Relaxed structures from a DFT study of interstitial O near the interface of SiO2 on the polar faces of GaN

They can include metastable forms and reference structures, such as a clean host or a free molecule. Learned potentials proposed many of the starting structures, and made any amorphous part.

A periodic cell (Ga79H6N75O74Si33), relaxed in r2SCAN:
267
Lattice="11.4786 0 0 -0.4415 11.4701 0 0.483 -0.349 25.1699" pbc="T T T"
N 2.295 8.863 0.433
N 8.45 7.218 0.51
N 4.584 11.127 0.602
N 9.372 4.196 0.696
N 6.241 4.895 0.743
N 3.214 5.747 0.713
N 0.109 6.494 0.711
N 5.402 8.024 0.685
N 1.879 0.475 0.844
N 1.001 3.481 0.844
N 10.701 9.576 0.823
N 7.711 10.367 0.841
N 10.305 1.202 0.904
N 7.187 1.938 0.895
N 4.101 2.735 0.964
Ga 4.063 9.36 1.217
Ga 8.005 5.446 1.266
Ga 1.872 7.075 1.262
Ga 10.245 7.748 1.253
Ga 7.188 8.562 1.326
Ga 1.02 10.102 1.316
Ga 6.748 0.126 1.385
Ga 3.708 0.895 1.35
Ga 8.967 2.444 1.433
Ga 2.753 4.009 1.433
Ga 11.114 4.752 1.357
Ga 4.988 6.215 1.37
Ga 0.555 1.716 1.499
Ga 5.87 3.199 1.522
Ga 9.445 10.901 1.491
N 1.887 7.054 3.247
N 10.24 7.783 3.241
N 4.079 9.326 3.218
N 6.74 0.128 3.344
N 3.667 0.898 3.33
N 11.136 4.731 3.315
N 8.048 5.504 3.254
N 4.974 6.265 3.312
N 7.177 8.545 3.278
N 1.01 10.078 3.278
N 0.572 1.685 3.419
N 8.939 2.445 3.385
N 5.857 3.2 3.436
N 2.755 3.986 3.365
N 9.405 10.852 3.414
Ga 3.204 5.777 3.948
Ga 0.109 6.529 3.901
Ga 8.495 7.269 3.933
Ga 5.4 8.058 3.922
Ga 2.337 8.822 3.93
Ga 10.73 9.547 3.944
Ga 1.901 0.383 3.966
Ga 10.276 1.176 4.019
Ga 7.179 1.908 4.008
Ga 4.072 2.688 4
Ga 0.989 3.482 3.995
Ga 9.365 4.248 3.958
Ga 6.304 5.006 3.978
Ga 7.623 10.323 3.971
Ga 4.532 11.086 3.959
N 1.884 0.38 5.921
N 7.162 1.916 5.945
N 4.068 2.695 5.949
N 0.989 3.463 5.926
N 9.362 4.246 5.908
N 6.293 5.007 5.926
N 3.217 5.76 5.895
N 0.116 6.521 5.874
N 8.493 7.279 5.896
N 5.41 8.054 5.896
N 2.34 8.827 5.894
N 10.734 9.555 5.897
N 7.622 10.324 5.928
N 4.533 11.091 5.924
N 10.272 1.162 5.963
Ga 8.929 2.453 6.533
Ga 11.138 4.73 6.529
Ga 1.896 7.035 6.505
Ga 10.259 7.788 6.534
Ga 9.403 10.819 6.545
Ga 6.741 0.129 6.571
Ga 3.642 0.896 6.555
Ga 0.578 1.673 6.559
Ga 5.848 3.22 6.554
Ga 2.741 3.99 6.563
Ga 8.045 5.51 6.584
Ga 4.971 6.275 6.571
Ga 7.174 8.546 6.568
Ga 4.099 9.315 6.579
Ga 1.002 10.076 6.573
N 1.921 7.033 8.433
N 6.748 0.133 8.531
N 3.637 0.904 8.509
N 0.586 1.658 8.511
N 8.914 2.45 8.458
N 5.841 3.231 8.5
N 2.713 3.992 8.507
N 11.133 4.702 8.473
N 8.029 5.504 8.546
N 4.975 6.273 8.535
N 10.251 7.782 8.488
N 7.181 8.548 8.534
N 9.422 10.801 8.496
N 4.111 9.32 8.559
N 0.999 10.077 8.552
Ga 10.253 1.165 9.024
Ga 0.151 6.506 9
Ga 7.16 1.946 9.122
Ga 4.054 2.721 9.087
Ga 9.364 4.213 9.128
Ga 2.321 8.782 9.148
Ga 4.527 11.137 9.148
Ga 1.901 0.393 9.192
Ga 0.965 3.44 9.187
Ga 6.263 4.993 9.223
Ga 3.205 5.757 9.183
Ga 8.498 7.276 9.196
Ga 5.443 8.028 9.213
Ga 10.727 9.525 9.206
Ga 7.66 10.331 9.16
N 10.153 1.174 10.898
N 0.217 6.494 10.866
N 4.045 2.766 10.966
N 7.112 1.954 11.071
N 9.346 4.201 11.07
N 3.223 5.726 11.105
N 2.361 8.751 11.097
N 7.726 10.342 11.107
N 4.528 11.15 11.135
N 1.619 0.212 11.177
N 0.888 3.388 11.205
N 6.233 5 11.238
N 8.485 7.257 11.174
N 5.461 8.055 11.236
N 10.725 9.422 11.252
Ga 4.098 9.34 11.503
Ga 11.105 4.813 11.601
Ga 6.825 0.144 11.685
Ga 8.892 2.417 11.672
Ga 5.777 3.196 11.697
Ga 10.322 7.548 11.669
Ga 9.517 10.886 11.677
Ga 0.337 1.569 11.761
Ga 2.716 3.943 11.801
Ga 8.025 5.456 11.781
Ga 1.891 6.948 11.793
Ga 7.253 8.605 11.891
Ga 1.019 9.895 11.929
Ga 4.03 1.143 11.965
Ga 4.898 6.27 11.959
O 2.268 0.903 12.383
O 10.629 6.026 13.056
O 10.915 0.328 13.189
O 5.042 2.153 13.254
H 2.72 3.927 13.326
H 1.687 6.894 13.303
O 6.638 -0.153 13.432
O 8.924 2.026 13.448
O 8.186 5.312 13.576
O 7.406 8.953 13.682
O 1.445 9.694 13.668
O 4.814 6.368 13.788
Si 9.798 0.949 14.266
Si 9.61 5.584 14.258
Si 7.061 10.368 14.404
O 8.472 11.147 14.769
Si 5.022 2.486 14.868
O 6.105 3.696 14.944
O 3.211 8.101 14.915
Si 2.39 9.497 14.942
O 10.154 4.268 14.999
O 3.529 10.674 14.952
Si 3.954 6.679 15.124
O 3.553 2.95 15.345
O 2.82 5.51 15.323
O 9.645 6.849 15.274
O 10.582 1.694 15.47
O 1.005 3.502 15.696
O 6.081 10.242 15.704
O 5.454 1.215 15.754
Si 2.511 4.045 15.935
Si 10.914 3.212 15.952
Si 4.726 11.097 15.975
O 7.409 5.873 16.07
Si 6.827 4.35 16.23
O 1.553 9.568 16.312
O 4.812 6.775 16.54
Si 8.559 6.982 16.453
O 7.951 3.316 16.74
O 8.214 8.559 16.656
O 10.519 9.912 16.864
O 5.679 4.461 17.373
O 10.394 3.35 17.501
O 2.657 4.143 17.52
Si 0.51 9.614 17.516
Si 9.039 9.689 17.495
O 4.228 10.825 17.488
O 8.125 11.012 17.688
Si 5.298 5.962 17.882
O 9.155 6.517 17.884
Si 8.864 3.224 18.084
O 0.522 8.189 18.311
O 0.936 10.814 18.538
O 6.632 6.474 18.704
O 8.594 1.847 18.869
Si 2.769 4.896 18.927
O 4.082 5.856 18.935
Si 4.884 -0.153 19.018
Si 8.021 0.343 19.007
O 9.385 9.224 19.015
O 6.429 0.298 19.14
O 8.403 4.404 19.108
Si 8.168 6.012 19.074
O 1.474 5.827 19.203
O 4.001 1.186 19.273
Si 1.003 7.324 19.598
O 2.923 3.686 19.966
O 4.036 10.075 20.006
Si 1.208 -0.112 20.064
O 2.28 8.077 20.239
O 1.655 1.43 20.278
Si 3.137 2.124 20.286
Si 9.445 10.129 20.367
O 8.153 11.094 20.351
O 8.618 6.661 20.473
O 10.705 11.134 20.479
O 11.252 7.152 20.662
Si 2.881 9.405 20.944
O 1.693 10.497 21.065
Si 9.794 7.392 21.313
O 9.512 8.979 21.488
O 3.967 2.204 21.667
O 5.349 0.043 22.329
O 3.253 8.951 22.468
Si 4.833 1.481 22.804
O 9.678 6.772 22.833
O 5.732 8.964 23.403
O 4.919 4.476 23.501
O 11.062 4.592 23.535
O 1.129 7.651 23.496
O 6.048 2.242 23.574
O 9.773 2.233 23.612
O 8.363 4.423 23.625
O 2.325 5.046 23.554
O 1.116 1.195 23.723
O 6.975 6.569 23.65
O 7.783 -0.24 23.799
O 4.274 6.916 23.794
O 8.317 8.644 23.824
Si 2.291 8.709 23.774
Ga 5.596 10.703 23.778
O 9.908 10.659 23.823
O 3.695 1.038 23.943
Ga 0.76 5.904 23.919
Si 8.529 7.059 23.94
O 1.634 10.204 23.87
Si 9.789 3.773 24.041
Ga 6.603 4.011 23.963
Ga 10.851 0.9 24.1
Si 3.774 5.387 24.085
Si 5.734 7.563 24.083
Si 8.44 10.177 24.24
Si 2.306 0.284 24.252
H 7.639 1.555 25.038
H 1.494 3.077 24.99
H 11.13 9.348 24.976
H 4.663 2.409 25.119

A periodic cell (Ga79H6N75O74Si33), relaxed in r2SCAN:
267
Lattice="11.4786 0 0 -0.4415 11.4701 0 0.483 -0.349 25.1699" pbc="T T T"
N 2.32 8.852 0.431
N 8.475 7.209 0.494
N 4.604 11.121 0.615
N 9.393 4.19 0.705
N 3.233 5.737 0.726
N 0.132 6.489 0.723
N 5.422 8.011 0.691
N 1.903 0.468 0.845
N 6.261 4.885 0.752
N 10.723 9.571 0.827
N 7.731 10.358 0.844
N 10.323 1.194 0.914
N 7.207 1.929 0.907
N 1.02 3.473 0.859
N 4.12 2.726 0.978
Ga 4.084 9.35 1.226
Ga 8.025 5.442 1.27
Ga 1.894 7.07 1.274
Ga 10.264 7.742 1.259
Ga 7.211 8.549 1.325
Ga 1.045 10.092 1.316
Ga 6.769 0.116 1.399
Ga 3.728 0.887 1.369
Ga 8.986 2.438 1.447
Ga 11.133 4.746 1.372
Ga 5.008 6.205 1.383
Ga 0.575 1.705 1.508
Ga 5.89 3.19 1.536
Ga 2.773 4 1.452
Ga 9.464 10.892 1.502
N 4.096 9.316 3.227
N 3.682 0.888 3.345
N 11.151 4.723 3.329
N 8.062 5.496 3.262
N 4.99 6.254 3.324
N 1.903 7.046 3.258
N 10.254 7.775 3.25
N 7.193 8.535 3.281
N 1.027 10.069 3.282
N 6.756 0.119 3.357
N 0.589 1.674 3.428
N 8.955 2.437 3.399
N 2.771 3.977 3.384
N 9.421 10.843 3.425
N 5.872 3.19 3.45
Ga 0.125 6.522 3.916
Ga 8.508 7.261 3.946
Ga 5.417 8.048 3.934
Ga 2.352 8.815 3.942
Ga 1.915 0.372 3.981
Ga 10.292 1.169 4.035
Ga 7.193 1.898 4.025
Ga 4.087 2.676 4.02
Ga 1.002 3.471 4.01
Ga 9.377 4.241 3.973
Ga 6.319 4.997 3.994
Ga 3.22 5.771 3.966
Ga 10.748 9.539 3.956
Ga 7.638 10.311 3.984
Ga 4.547 11.075 3.975
N 1.895 0.367 5.936
N 0.996 3.45 5.942
N 9.369 4.237 5.924
N 6.301 4.995 5.943
N 3.229 5.755 5.914
N 0.129 6.513 5.89
N 8.498 7.268 5.91
N 5.422 8.043 5.907
N 2.35 8.819 5.904
N 10.749 9.548 5.911
N 7.63 10.312 5.94
N 4.543 11.078 5.938
N 10.287 1.155 5.98
N 7.171 1.905 5.962
N 4.077 2.68 5.971
Ga 11.147 4.721 6.543
Ga 1.908 7.034 6.527
Ga 10.265 7.779 6.543
Ga 6.748 0.117 6.59
Ga 3.651 0.877 6.582
Ga 0.595 1.659 6.583
Ga 8.938 2.443 6.55
Ga 5.856 3.209 6.576
Ga 2.75 3.983 6.571
Ga 8.051 5.5 6.606
Ga 4.985 6.268 6.596
Ga 7.18 8.535 6.592
Ga 4.108 9.3 6.596
Ga 1.018 10.065 6.598
Ga 9.411 10.81 6.553
N 6.749 0.119 8.549
N 3.639 0.874 8.537
N 0.606 1.645 8.543
N 8.917 2.437 8.477
N 5.838 3.218 8.525
N 2.716 3.987 8.511
N 11.138 4.696 8.488
N 1.93 7.037 8.459
N 10.248 7.777 8.494
N 9.423 10.797 8.5
N 8.026 5.489 8.572
N 4.987 6.269 8.563
N 7.179 8.537 8.562
N 4.115 9.3 8.565
N 1.016 10.064 8.581
Ga 10.263 1.156 9.029
Ga 0.153 6.508 9.004
Ga 7.159 1.931 9.144
Ga 4.046 2.703 9.084
Ga 9.367 4.203 9.145
Ga 0.973 3.44 9.201
Ga 3.213 5.75 9.188
Ga 8.499 7.263 9.215
Ga 2.346 8.78 9.207
Ga 10.731 9.523 9.203
Ga 7.664 10.322 9.179
Ga 4.534 11.096 9.178
Ga 1.901 0.368 9.256
Ga 6.257 4.977 9.266
Ga 5.432 8.031 9.264
N 10.226 1.167 10.907
N 0.21 6.509 10.867
N 3.984 2.728 10.969
N 7.123 1.942 11.09
N 9.35 4.186 11.086
N 3.224 5.727 11.107
N 7.726 10.345 11.127
N 0.895 3.407 11.226
N 8.494 7.238 11.197
N 2.375 8.779 11.168
N 10.746 9.465 11.22
N 4.524 11.126 11.159
N 1.916 0.361 11.342
N 6.204 4.953 11.296
N 5.449 8.06 11.281
Ga 11.103 4.826 11.606
Ga 6.792 0.146 11.708
Ga 0.425 1.549 11.733
Ga 8.916 2.396 11.683
Ga 5.72 3.108 11.74
Ga 10.335 7.579 11.68
Ga 4.102 9.354 11.737
Ga 9.519 10.89 11.677
Ga 3.744 1.022 11.764
Ga 2.716 3.968 11.81
Ga 8.014 5.423 11.81
Ga 1.883 6.953 11.789
Ga 7.254 8.591 11.891
Ga 1.026 9.973 11.93
Ga 4.885 6.274 11.982
O 10.626 6.032 13.052
O 10.962 0.322 13.199
O 4.949 2.062 13.225
H 2.749 3.848 13.332
H 1.675 6.734 13.279
O 8.915 1.951 13.447
O 6.246 11.262 13.447
O 8.215 5.214 13.603
O 7.417 8.87 13.693
O 1.018 9.422 13.678
O 4.638 6.544 13.794
O 3.581 9.754 14.162
Si 9.81 0.891 14.263
Si 9.646 5.53 14.256
Si 7.101 10.294 14.397
O 3.696 11.116 14.695
O 8.521 11.055 14.747
Si 5.026 2.439 14.82
Si 2.097 9.155 14.821
O 5.986 3.763 14.856
O 10.27 4.219 14.942
Si 3.784 6.545 15.163
O 2.623 7.682 15.151
O 2.906 5.189 15.295
O 9.645 6.778 15.286
O 3.542 2.678 15.422
O 10.514 1.627 15.516
O 6.1 10.198 15.701
O 5.678 1.291 15.766
O 1.015 3.291 15.767
Si 4.856 11.195 15.938
Si 10.9 3.138 15.962
Si 2.527 3.8 15.998
O 7.294 5.967 15.998
Si 6.754 4.421 16.128
O 1.622 9.783 16.225
Si 8.51 6.995 16.4
O 4.669 6.766 16.546
O 7.926 3.428 16.621
O 8.255 8.592 16.574
O 10.567 9.946 16.799
O 5.634 4.477 17.307
Si 0.566 9.679 17.447
Si 9.081 9.716 17.418
O 4.178 10.891 17.372
O 10.329 3.355 17.48
O 2.651 4.004 17.575
O 8.151 11.03 17.608
O 9.062 6.524 17.845
Si 5.223 5.951 17.863
Si 8.776 3.262 18.004
O 0.605 8.221 18.186
O 0.958 10.844 18.516
O 8.463 1.873 18.75
O 6.549 6.488 18.679
Si 4.834 -0.148 18.936
Si 7.989 0.341 18.912
Si 2.717 4.848 18.935
O 4.034 5.799 18.938
O 9.414 9.25 18.942
O 6.399 0.224 19.04
Si 8.086 6.022 19.039
O 8.311 4.412 19.058
O 1.426 5.812 19.12
O 3.994 1.213 19.229
Si 0.988 7.329 19.501
O 3.964 10.081 19.916
O 2.856 3.685 20.032
Si 1.203 -0.127 20.057
O 2.27 8.037 20.184
O 1.677 1.397 20.315
Si 3.142 2.119 20.292
Si 9.428 10.147 20.301
O 8.143 11.121 20.26
O 8.567 6.669 20.429
O 10.689 11.146 20.437
O 11.202 7.204 20.536
Si 2.857 9.369 20.895
O 1.643 10.427 21.047
Si 9.759 7.408 21.245
O 9.456 8.995 21.422
O 4.024 2.19 21.639
O 5.355 0.022 22.344
O 3.259 8.909 22.409
Si 4.863 1.474 22.802
O 9.67 6.784 22.768
O 5.729 8.958 23.421
O 4.935 4.459 23.518
O 11.066 4.616 23.541
O 1.151 7.648 23.494
O 6.083 2.231 23.565
O 9.805 2.237 23.616
O 8.382 4.425 23.635
O 2.341 5.033 23.569
O 6.989 6.566 23.644
O 1.134 1.178 23.728
O 7.803 -0.248 23.8
O 4.287 6.903 23.8
O 8.335 8.639 23.817
Si 2.329 8.696 23.75
Ga 5.616 10.699 23.795
O 9.929 10.653 23.825
O 3.711 1.069 23.94
Ga 0.784 5.904 23.934
Si 8.549 7.052 23.914
O 1.709 10.205 23.854
Ga 6.623 4 23.973
Ga 10.87 0.894 24.111
Si 9.809 3.775 24.05
Si 3.791 5.374 24.099
Si 5.748 7.553 24.091
Si 8.461 10.17 24.242
Si 2.339 0.285 24.254
H 1.517 3.073 25.005
H 11.147 9.341 24.98
H 7.657 1.547 25.05
H 4.671 2.398 25.132

A periodic cell (Ga79H6N75O74Si33), relaxed in r2SCAN:
267
Lattice="11.4786 0 0 -0.4415 11.4701 0 0.483 -0.349 25.1699" pbc="T T T"
N 2.301 8.853 0.429
N 8.457 7.205 0.512
N 4.589 11.12 0.598
N 9.379 4.187 0.696
N 6.247 4.886 0.74
N 3.219 5.738 0.714
N 0.115 6.486 0.712
N 5.409 8.016 0.684
N 1.889 0.47 0.833
N 1.008 3.474 0.842
N 10.709 9.569 0.819
N 7.718 10.36 0.841
N 10.313 1.194 0.901
N 7.195 1.931 0.891
N 4.108 2.727 0.958
Ga 4.069 9.353 1.213
Ga 3.716 0.889 1.347
Ga 8.012 5.435 1.267
Ga 1.878 7.068 1.261
Ga 10.252 7.741 1.251
Ga 7.196 8.553 1.323
Ga 1.029 10.098 1.309
Ga 6.755 0.119 1.38
Ga 8.975 2.436 1.433
Ga 2.76 4.001 1.433
Ga 11.12 4.744 1.358
Ga 4.995 6.206 1.368
Ga 0.564 1.709 1.493
Ga 5.877 3.191 1.519
Ga 9.453 10.895 1.488
N 1.896 7.052 3.245
N 10.251 7.781 3.239
N 4.089 9.323 3.213
N 6.75 0.126 3.34
N 3.676 0.896 3.326
N 11.146 4.727 3.315
N 8.058 5.499 3.255
N 4.984 6.26 3.309
N 7.189 8.541 3.275
N 1.021 10.077 3.272
N 0.583 1.684 3.414
N 8.951 2.442 3.384
N 5.866 3.195 3.433
N 2.764 3.983 3.366
N 9.418 10.851 3.411
Ga 3.213 5.776 3.946
Ga 0.119 6.526 3.9
Ga 8.507 7.265 3.932
Ga 5.411 8.055 3.914
Ga 2.346 8.821 3.925
Ga 10.743 9.546 3.94
Ga 1.91 0.382 3.963
Ga 10.289 1.175 4.02
Ga 7.19 1.905 4.005
Ga 4.081 2.684 3.999
Ga 0.998 3.48 3.996
Ga 9.376 4.244 3.961
Ga 6.314 5.001 3.975
Ga 7.635 10.321 3.963
Ga 4.541 11.084 3.955
N 1.896 0.385 5.918
N 7.176 1.918 5.941
N 4.076 2.696 5.949
N 0.999 3.467 5.929
N 9.376 4.245 5.912
N 6.305 5.003 5.922
N 3.228 5.765 5.894
N 0.129 6.521 5.873
N 8.509 7.279 5.895
N 5.425 8.054 5.885
N 2.351 8.83 5.888
N 10.752 9.56 5.893
N 7.639 10.327 5.918
N 4.545 11.092 5.919
N 10.29 1.167 5.967
Ga 8.942 2.453 6.537
Ga 11.15 4.734 6.536
Ga 1.904 7.041 6.504
Ga 10.278 7.793 6.529
Ga 9.42 10.822 6.539
Ga 6.756 0.129 6.56
Ga 3.653 0.895 6.555
Ga 0.598 1.677 6.567
Ga 5.857 3.216 6.55
Ga 2.752 3.996 6.56
Ga 8.056 5.508 6.583
Ga 4.985 6.277 6.562
Ga 7.188 8.55 6.556
Ga 4.113 9.312 6.568
Ga 1.018 10.083 6.572
N 1.925 7.048 8.434
N 6.767 0.134 8.515
N 3.649 0.901 8.508
N 0.613 1.675 8.525
N 8.926 2.451 8.467
N 5.845 3.222 8.498
N 2.724 4.011 8.505
N 11.145 4.714 8.485
N 8.037 5.504 8.546
N 4.994 6.278 8.524
N 10.278 7.801 8.482
N 7.2 8.56 8.517
N 4.131 9.312 8.543
N 9.446 10.812 8.488
N 1.023 10.094 8.551
Ga 10.277 1.173 9.017
Ga 0.161 6.519 9.017
Ga 7.166 1.941 9.123
Ga 4.054 2.725 9.073
Ga 9.375 4.219 9.133
Ga 2.341 8.796 9.145
Ga 4.551 11.127 9.123
Ga 1.911 0.399 9.227
Ga 0.983 3.463 9.203
Ga 6.262 4.982 9.22
Ga 3.22 5.782 9.17
Ga 8.522 7.289 9.162
Ga 5.47 8.029 9.203
Ga 10.755 9.546 9.206
Ga 7.683 10.341 9.153
N 10.249 1.188 10.896
N 0.219 6.515 10.89
N 3.993 2.753 10.965
N 7.127 1.942 11.071
N 9.348 4.204 11.081
N 3.233 5.792 11.086
N 8.528 7.278 11.117
N 2.382 8.802 11.096
N 7.758 10.368 11.092
N 4.544 11.145 11.106
N 0.914 3.439 11.241
N 6.206 4.95 11.224
N 5.507 8.055 11.231
N 1.934 0.412 11.275
N 10.805 9.493 11.259
Ga 4.142 9.336 11.493
Ga 11.097 4.839 11.639
Ga 6.812 0.144 11.697
Ga 3.753 1.033 11.736
Ga 0.447 1.578 11.725
Ga 8.92 2.405 11.653
Ga 5.732 3.114 11.716
Ga 8.003 5.475 11.713
Ga 10.344 7.603 11.662
Ga 9.547 10.913 11.683
Ga 2.742 4.025 11.797
Ga 1.897 7.006 11.791
Ga 7.309 8.613 11.863
Ga 1.115 10.046 11.919
Ga 4.923 6.269 11.953
O 10.581 5.991 13.096
O 10.973 0.361 13.201
O 4.958 1.985 13.211
H 2.879 4.078 13.309
H 1.66 6.966 13.3
O 8.881 1.943 13.408
O 6.244 11.162 13.415
O 8.027 5.595 13.503
O 7.637 8.916 13.637
O 1.566 9.903 13.662
O 4.798 6.391 13.778
Si 9.449 5.644 14.231
Si 9.83 0.961 14.262
Si 7.18 10.284 14.387
Si 5.212 2.22 14.814
O 8.533 11.148 14.796
O 6.12 3.583 14.868
O 3.195 8.145 14.866
O 9.659 4.214 14.951
Si 2.448 9.578 14.956
O 3.647 10.686 15.019
O 2.639 2.845 15.105
Si 3.946 6.734 15.104
O 2.814 5.571 15.347
O 9.623 6.829 15.326
O 10.586 1.81 15.428
O 5.878 1.043 15.695
O 3.829 2.296 15.724
O 0.571 4.102 15.663
O 6.194 10.031 15.665
Si 10.633 3.365 15.919
Si 2.157 4.217 15.913
Si 4.92 10.986 15.986
O 7.391 5.801 16.075
Si 6.742 4.295 16.196
O 1.561 9.606 16.299
O 4.81 6.875 16.508
Si 8.528 6.923 16.5
O 8.211 8.502 16.734
O 7.747 3.222 16.852
O 10.51 9.884 16.872
O 5.519 4.488 17.241
O 10.199 3.421 17.49
O 2.452 4.111 17.47
Si 0.513 9.591 17.505
Si 9.043 9.651 17.536
O 4.409 10.763 17.5
O 8.111 10.965 17.747
Si 5.224 5.98 17.816
O 9.092 6.427 17.933
Si 8.717 3.202 18.151
O 0.54 8.144 18.266
O 0.927 10.77 18.554
O 6.546 6.434 18.692
O 3.973 5.858 18.823
O 8.593 1.811 18.939
Si 2.697 4.855 18.873
Si 4.929 -0.218 19.041
Si 8.032 0.304 19.075
Si 8.07 5.975 19.113
O 9.433 9.206 19.052
O 8.252 4.363 19.193
O 1.416 5.774 19.237
O 6.448 0.272 19.261
O 3.999 1.096 19.253
Si 0.965 7.289 19.585
O 2.974 3.635 19.874
O 4.05 9.991 19.992
Si 1.229 -0.133 20.073
Si 3.162 2.081 20.243
O 2.227 8.049 20.248
O 1.667 1.415 20.26
Si 9.48 10.105 20.408
O 8.187 11.062 20.408
O 8.533 6.664 20.492
O 10.738 11.108 20.529
O 11.191 7.123 20.62
Si 2.881 9.36 20.939
O 1.738 10.497 21.067
Si 9.752 7.363 21.308
O 9.514 8.951 21.521
O 3.995 2.188 21.623
O 5.339 0.021 22.327
O 3.254 8.905 22.46
Si 4.839 1.472 22.783
O 9.663 6.738 22.827
O 5.734 8.952 23.402
O 4.916 4.452 23.508
O 11.067 4.58 23.536
O 1.12 7.646 23.501
O 6.06 2.227 23.55
O 9.775 2.222 23.613
O 8.366 4.41 23.628
O 2.327 5.04 23.555
O 1.116 1.181 23.715
O 6.975 6.552 23.653
O 7.787 -0.255 23.796
O 4.282 6.898 23.796
O 8.319 8.625 23.833
Si 2.294 8.694 23.771
O 9.911 10.646 23.821
Ga 5.599 10.693 23.774
O 3.692 1.055 23.924
Ga 0.761 5.896 23.921
Si 8.529 7.039 23.943
O 1.658 10.198 23.86
Si 9.793 3.762 24.041
Ga 6.606 3.994 23.958
Ga 10.854 0.888 24.096
Si 3.777 5.374 24.087
Si 5.738 7.552 24.083
Si 2.316 0.281 24.24
Si 8.444 10.162 24.239
H 7.65 1.549 25.034
H 1.501 3.074 24.988
H 11.135 9.339 24.972
H 4.663 2.401 25.112
